Task: estimate the DFT-r2SCAN result for amorphous Ge25Se70S5 (remark: a learned potential made the glass).
Answer: static dielectric constant 7.493

Task: estimate the DFT-r2SCAN result for melt-quenched amorphous Al29Si4.6Zr4.6O61.8 (remark: a learned potential made the glass).
Answer: static dielectric constant 9.707

Task: estimate the DFT-r2SCAN result for melt-quenched amorphous B19.9Si13.4Ca5O61.7 (remark: a learned potential made the glass).
Answer: static dielectric constant 4.853

Task: estimate the DFT-r2SCAN result for melt-quenched amorphous Hf14.4Ti8.2Si6.5Al5.1O65.8 (remark: a learned potential made the glass).
Answer: static dielectric constant 14.734

Task: estimate the DFT-r2SCAN result for melt-quenched amorphous Y19.7La15.4Nb3.5O61.4 (remark: a learned potential made the glass).
Answer: static dielectric constant 23.878

Task: estimate the DFT-r2SCAN result for melt-quenched amorphous germanium-antimony-tellurium-selenium (39 at.% Ge, 28 at.% Sb, 13 at.% Te and 20 at.% Se) (remark: a learned potential made the glass).
Answer: static dielectric constant 27.245

Q: What does DFT-r2SCAN give for amorphous Si84Zr16 oxynitride with 57% N (remark: a learned potential made the glass)?
A: The static dielectric constant is 8.800.

Task: estimate the DFT-r2SCAN result for melt-quenched amorphous silicon-carbon-oxygen-hydrogen (51 at.% Si, 25 at.% C, 5 at.% O and 19 at.% H, density 1.943 g/cm³) (remark: a learned potential made the glass).
Answer: static dielectric constant 9.444